| crystal | space group | system | method | remark | result | experiment |
|---|---|---|---|---|---|---|
| HfTaSi | Ima2 | - | GGA-PBEsol | - | volume per atom 16.9 Å^3/atom | - |
| tetragonal YCo2Ag | No. 123 | - | MACE-MPA-0 (machine-learned potential) | - | volume per atom 16.2 Å^3/atom | - |
| cubic Rh7Co | No. 225 | - | r²SCAN | not the ground state | E_f 0.01 eV per atom | - |
| monoclinic Na2LaYTe4 | No. 10 | - | LDA | - | E_f -1.34 eV per atom | - |
| hexagonal HfNi6Al | No. 187 | in the unit cell of HfNi6Sn | GGA-PBEsol | doubtful: the average over energy may be far from the value at the Fermi level itself, and can even change the other way | density of states N(E) averaged over approximately E_F ± 0.2 eV 0.991 states/eV per atom | - |
| Ta3Mo5 | P4/mmm | - | r²SCAN | - | ab-plane electron-phonon resistivity at room temperature 4.803 μΩ·cm; e-ph resistivity at room temperature (I ∥ c) 6.633 μΩ·cm; electron-phonon coupling strength λ 0.225; mean free path of electrons at room temperature 18.81 nm | - |
| zinc-blende ZnTe | - | - | SOGGA11-X | - | calculated E_gap 3.95 eV | band gap 2.3 eV (300 K) |
| tetragonal MoMnFeAl | No. 99 | - | HSEsol | - | density of states N(E) averaged over approximately E_F ± 0.2 eV 0.199 states/eV per atom; Fermi velocity averaged over the Fermi surface 3.991 10⁵ m/s; G_H 163.7 GPa; VRH Young's modulus 403.1 GPa; elastic stiffness constant C11 500.6 GPa; elastic stiffness constant C12 143.8 GPa | - |
| orthorhombic Sr2Ag2AsPO8 | No. 38 | uniaxial strain ε = +2% along [010] | GGA-PBEsol | - | lowest optical-branch frequency at the BZ center (negative for an imaginary mode) 36.47 cm⁻¹; mean electronic dielectric constant ε_∞ 3.648; zero-frequency electronic refractive index (directional average) 1.910 | - |
| trigonal CaInGeH | No. 156 | - | vdW-DF3-opt2 | - | lowest optical-branch frequency at the BZ center (negative for an imaginary mode) 126.3 cm⁻¹ | - |
| monoclinic Sr2HfZrP4 | No. 10 | - | r²SCAN | - | volume per atom 22.9 Å^3/atom | - |
| trigonal VMoSi4C6 | No. 156 | - | HSE06 | - | calculated E_gap 0.00 eV | - |
| trigonal PtTeSe | No. 156 | - | HSE06 | - | volume per atom 23.2 Å^3/atom | - |
| Sr6SnPbNF | F-43m | - | LDA | - | volume per atom 26.6 Å^3/atom | - |
| orthorhombic BaCaPt2O6 | No. 38 | - | DD-r²SCANH | - | calculated E_gap 2.71 eV | - |
| tetragonal EuAgSeF | No. 129 | uniaxial strain ε = +1% along [110] | GGA-PBEsol | - | lowest optical-branch frequency at the BZ center (negative for an imaginary mode) 48.15 cm⁻¹ | - |
| Ti2Ni | I4/mmm | - | AM05 | - | density of states N(E) averaged over approximately E_F ± 0.2 eV 0.766 states/eV per atom; Fermi velocity averaged over the Fermi surface 3.364 10⁵ m/s | - |
| orthorhombic Ca2ThTeS3 | No. 38 | - | SevenNet-0 (machine-learned potential) | - | E_f -1.88 eV per atom | - |
| Ga2AlN2As | Imm2 | - | GGA-PBEsol | - | polycrystalline shear wave velocity 3.647 km s⁻¹; Debye temperature from elastic constants 498.8 K | - |
| cubic Sr3PBr3 | No. 221 | - | PET-OMAD-S (machine-learned potential) | - | bulk modulus B 33 GPa | - |
| KIrS2 | R3m | - | PBEsol+SOC | - | elastic stiffness constant C13 40.06 GPa; elastic stiffness constant C33 97.01 GPa; elastic stiffness constant C44 29.26 GPa; Poisson's ratio (Voigt–Reuss–Hill average) 0.276; aggregate compressional wave velocity V_P 4.557 km s⁻¹; polycrystalline shear wave velocity 2.534 km s⁻¹ | - |
| trigonal Hf2TaSe3Te3 | No. 156 | -3% isotropic strain within the (0001) plane | rVV10 | - | volume per atom 26.1 Å^3/atom | - |
| monoclinic NbHgI4 | No. 12 | - | rVV10 | - | density of states N(E) averaged over approximately E_F ± 0.2 eV 0.525 states/eV per atom; G_H 7.01 GPa; VRH Young's modulus 17.64 GPa; Poisson's ratio (Voigt–Reuss–Hill average) 0.258 | - |
| tetragonal Cu3AsSe4 | No. 121 | shear strain of +1.5% between the [110] and [001] directions | HSE06 | - | strain energy 0.590 meV/atom; τ 0.586 GPa | - |